ordered CuBr$_{0.75}$Cl$_{0.25}$ [No. 221] was studied in PET-MAD-S 1.6 (machine-learned potential), where its incompressibility equals 66 GPa.